According to PBEsol, diffusion of interstitial Al along the Σ3(112)[1-10] symmetric tilt grain boundary of RhAl with the CsCl structure (remark: not checked against measurements) has a ΔE_seg (reference: same defect in bulk RhAl, negative = segregation favored) of -2.67 eV.